Calculated properties

r2SCAN+rVV10 predicts that a wurtzite Al0.86Sc0.14N(0001) film sandwiched between Ta-terminated TaN(111) electrodes under short-circuit conditions (t_FE = 8 cation layers, ordered alloy (minority-cation zigzag chains), B1-TaN strained to match the FE, single domain, abrupt electrode/FE interfaces) (remark: not checked against measurements) has a mean out-of-plane polar cation-anion offset in the bulk of 0.56 Å. r2SCAN+rVV10 predicts that a polar o-phase (Pca21) Hf0.5Zr0.5O2 (001) layer between two grounded Ni (001) contacts (6-cation-plane slab with ordered cations, fcc Ni epitaxially strained to the slab, atomically abrupt contacts, no domain walls, zero of polarization at cubic fluorite) (remark: not checked against measurements) has a mean out-of-plane polar cation-anion offset in the bulk of 0.29 Å. r2SCAN+rVV10 gives the W(110)/w-ZnO(0001)/W(110) capacitor in short circuit (8 cation planes (monodomain), bcc tungsten electrodes strained to the film) (remark: not checked against measurements) a mean out-of-plane polar cation-anion offset in the bulk of 0.63 Å. r2SCAN+rVV10 predicts that the short-circuited TiN(111)/Pca2_1-Hf0.5Zr0.5O2(001)/TiN(111) heterostructure with each electrode terminated by its N plane (4 cation planes thick, ordered alloy, rock-salt TiN strained to fit the film, abrupt single-domain model, polarization counted from cubic fluorite, polarity named as it started) (remark: not checked against measurements) has a mean out-of-plane polar cation-anion offset in the bulk of 0.29 Å. r2SCAN+rVV10 predicts that the MoN(0001)/w-Al0.86Sc0.14N(0001)/MoN(0001) junction in short circuit with N termination of both electrodes (abrupt-interface single-domain slab with 8 cation planes, minority cations forming ordered zigzag chains, film lattice imposed in plane on NiAs-type MoN) (remark: not checked against measurements) has a mean out-of-plane polar cation-anion offset in the bulk of 0.56 Å. r2SCAN+rVV10 predicts that a shorted capacitor of wurtzite Al0.75Y0.25N (0001) between C-ended TaC(111) electrodes (8 cation planes thick, ordered alloy with zigzag chains of the rarer cation, rock-salt TaC strained to fit the film, abrupt single-domain model) (remark: not checked against measurements) has a mean out-of-plane polar cation-anion offset in the bulk of 0.57 Å. r2SCAN+rVV10 gives a shorted capacitor of wurtzite AlN (0001) between Nb(111) electrodes (8 cation planes thick, bcc Nb strained to fit the film, abrupt single-domain model) (remark: not checked against measurements) a mean out-of-plane polar cation-anion offset in the bulk of 0.59 Å.